1. supported Zn_3 cluster on bare InP(110), lowest form found, unreacted with the surface: rev-vdW-DF2 (remark: the same calculation in r2SCAN+rVV10 missed its lab check; may include a change of the surface itself; the intact adatom is only metastable) −E_form per atom of the adsorbed cluster, relative to isolated adatoms (positive = stable) 0.04 eV
2. Fe_n cluster (n = 5) adsorbed on a 1T-phase HfS₂ monolayer, lowest form found, unreacted with the surface: rev-vdW-DF2 (remark: the same calculation in r2SCAN+rVV10 missed its lab check; a cluster reacted with the surface in this method; the flat form isn't level) −E_form per atom of the adsorbed cluster, relative to isolated adatoms (positive = stable) -0.32 eV, binding energy of one atom to the rest of the adsorbed cluster, relative to an isolated adatom (positive if bound) -0.62 eV, energy per atom relative to the bulk metal 1.47 eV, cohesive energy per atom of the adsorbed cluster, including its bonding to the surface, vs. free atoms (positive = bound) 3.56 eV
3. a 3-atom Re cluster on Rh(111), lowest form found, unreacted with the surface: DFT (PBEsol) (remark: the same calculation in r2SCAN+rVV10 missed its lab check) −E_form per atom of the adsorbed cluster, relative to isolated adatoms (positive = stable) 0.88 eV, binding energy of one atom to the rest of the adsorbed cluster, relative to an isolated adatom (positive if bound) 1.78 eV, energy per atom relative to the bulk metal 1.81 eV, cohesive energy per atom of the adsorbed cluster, including its bonding to the surface, vs. free atoms (positive = bound) 6.97 eV
4. a 5-atom Re cluster on Cu(111), lowest form found, unreacted with the surface: RPBE (remark: the same calculation in r2SCAN+rVV10 missed its lab check) −E_form per atom of the adsorbed cluster, relative to isolated adatoms (positive = stable) 2.46 eV, binding energy of one atom to the rest of the adsorbed cluster, relative to an isolated adatom (positive if bound) 2.80 eV, energy per atom relative to the bulk metal 2.30 eV, cohesive energy per atom of the adsorbed cluster, including its bonding to the surface, vs. free atoms (positive = bound) 4.74 eV, E_3 + E_2 − EN (adsorbed clusters, N the total number of atoms) 3.79 eV
5. Nb_5 cluster adsorbed on Ag(111), lowest form found, unreacted with the surface: DFT (PBEsol) (remark: the same calculation in r2SCAN+rVV10 missed its lab check) −E_form per atom of the adsorbed cluster, relative to isolated adatoms (positive = stable) 2.63 eV, binding energy of one atom to the rest of the adsorbed cluster, relative to an isolated adatom (positive if bound) 2.87 eV, energy per atom relative to the bulk metal 1.98 eV, E_3 + E_2 − EN (adsorbed clusters, N the total number of atoms) 2.66 eV
6. a 3-atom Nb cluster on TiN(111), with a full layer of NH in the places of the next N, lowest form found, unreacted with the surface: r2SCAN+rVV10 (remark: this method missed its lab check; rests on an intact structure that is metastable against reacting with the surface; an idealized termination) −E_form per atom of the adsorbed cluster, relative to isolated adatoms (positive = stable) 0.39 eV, binding energy of one atom to the rest of the adsorbed cluster, relative to an isolated adatom (positive if bound) 0.66 eV, energy per atom relative to the bulk metal 1.96 eV, cohesive energy per atom of the adsorbed cluster, including its bonding to the surface, vs. free atoms (positive = bound) 4.80 eV
7. W_3 cluster on α-Al₂O₃(0001) hydroxylated with 15.3 bridging OH per nm², lowest form found, unreacted with the surface: r2SCAN+rVV10 (remark: this method missed its lab check; the intact adatom is only metastable; rests on an intact structure that is metastable against reacting with the surface; the flat form isn't level) −E_form per atom of the adsorbed cluster, relative to isolated adatoms (positive = stable) 2.65 eV
8. supported Pt_4 cluster on bare TiC(100), lowest form found, unreacted with the surface: r2SCAN+rVV10 (remark: this method missed its lab check) −E_form per atom of the adsorbed cluster, relative to isolated adatoms (positive = stable) 0.52 eV, binding energy of one atom to the rest of the adsorbed cluster, relative to an isolated adatom (positive if bound) 0.69 eV, energy per atom relative to the bulk metal 0.74 eV, cohesive energy per atom of the adsorbed cluster, including its bonding to the surface, vs. free atoms (positive = bound) 5.37 eV, E_2 + E_2 − EN (adsorbed clusters, N the total number of atoms) 0.97 eV
9. cluster of 2 Ti atoms on Si(111) terminated by a single H on each top Si atom, lowest form found, including any reaction with the surface: HSE06+D3(BJ)//r2SCAN+rVV10 (remark: the same calculation in r2SCAN+rVV10 missed its lab check; it reacts with the surface, and a lower structure may well be missing) −E_form per atom of the adsorbed cluster, relative to isolated adatoms (positive = stable) 0.61 eV
10. supported Re_4 cluster on bare ZrN(100), lowest form found, unreacted with the surface: RPBE (remark: the same calculation in r2SCAN+rVV10 missed its lab check) −E_form per atom of the adsorbed cluster, relative to isolated adatoms (positive = stable) 1.45 eV, energy per atom relative to the bulk metal 2.18 eV, cohesive energy per atom of the adsorbed cluster, including its bonding to the surface, vs. free atoms (positive = bound) 4.87 eV, E_2 + E_2 − EN (adsorbed clusters, N the total number of atoms) 2.91 eV
11. Zn_6 cluster adsorbed on a freestanding MoS₂ monolayer with a top-side S vacancy concentration of 1/16, lowest form found, unreacted with the surface: rev-vdW-DF2 (remark: the same calculation in r2SCAN+rVV10 missed its lab check; each separated part has a vacancy of its own; a larger cell may hold a lower, longer shape) −E_form per atom of the adsorbed cluster, relative to isolated adatoms (positive = stable) -0.02 eV, binding energy of one atom to the rest of the adsorbed cluster, relative to an isolated adatom (positive if bound) -0.49 eV, E_4 + E_2 − EN (adsorbed clusters, N the total number of atoms) -0.62 eV, E_3 + E_3 − EN (adsorbed clusters, N the total number of atoms) -0.73 eV
12. a 6-atom Ag cluster on hydroxylated monoclinic HfO2(-111), with 2.3 terminal OH and 2.3 bridging OH per nm², lowest form found, unreacted with the surface: HSE06+D3(BJ)//r2SCAN+rVV10 (remark: the same calculation in r2SCAN+rVV10 missed its lab check) −E_form per atom of the adsorbed cluster, relative to isolated adatoms (positive = stable) 1.14 eV, cohesive energy per atom of the adsorbed cluster, including its bonding to the surface, vs. free atoms (positive = bound) 1.87 eV, E_4 + E_2 − EN (adsorbed clusters, N the total number of atoms) 0.97 eV
13. cluster of 5 Bi atoms on the clean rutile TiO₂(110) surface, lowest form found, unreacted with the surface: r2SCAN+rVV10 (remark: this method missed its lab check; depends on the slab's thickness) −E_form per atom of the adsorbed cluster, relative to isolated adatoms (positive = stable) 1.32 eV, binding energy of one atom to the rest of the adsorbed cluster, relative to an isolated adatom (positive if bound) 1.50 eV, cohesive energy per atom of the adsorbed cluster, including its bonding to the surface, vs. free atoms (positive = bound) 2.26 eV, E_3 + E_2 − EN (adsorbed clusters, N the total number of atoms) 1.67 eV
14. 6-atom gold cluster on oxygen-covered W(110) (1/2 monolayer, three-fold hollows, 2×1), lowest form found, unreacted with the surface: r2SCAN+rVV10 (remark: this method missed its lab check; a larger cell may hold a lower, longer shape) −E_form per atom of the adsorbed cluster, relative to isolated adatoms (positive = stable) -0.05 eV, binding energy of one atom to the rest of the adsorbed cluster, relative to an isolated adatom (positive if bound) 0.11 eV, energy per atom relative to the bulk metal 0.38 eV, cohesive energy per atom of the adsorbed cluster, including its bonding to the surface, vs. free atoms (positive = bound) 3.44 eV, E_4 + E_2 − EN (adsorbed clusters, N the total number of atoms) -0.40 eV, E_3 + E_3 − EN (adsorbed clusters, N the total number of atoms) -1.19 eV
15. Zn_2 cluster adsorbed on Al(111), lowest form found, unreacted with the surface: RPBE (remark: the same calculation in r2SCAN+rVV10 missed its lab check) −E_form per atom of the adsorbed cluster, relative to isolated adatoms (positive = stable) 0.09 eV, binding energy of one atom to the rest of the adsorbed cluster, relative to an isolated adatom (positive if bound) 0.17 eV, energy per atom relative to the bulk metal 0.23 eV, cohesive energy per atom of the adsorbed cluster, including its bonding to the surface, vs. free atoms (positive = bound) 0.51 eV
16. Au_2 on single-layer MoTe₂, lowest form found, unreacted with the surface: HSE06+D3(BJ)//r2SCAN+rVV10 (remark: the same calculation in r2SCAN+rVV10 missed its lab check) −E_form per atom of the adsorbed cluster, relative to isolated adatoms (positive = stable) 0.58 eV, binding energy of one atom to the rest of the adsorbed cluster, relative to an isolated adatom (positive if bound) 1.16 eV, cohesive energy per atom of the adsorbed cluster, including its bonding to the surface, vs. free atoms (positive = bound) 1.96 eV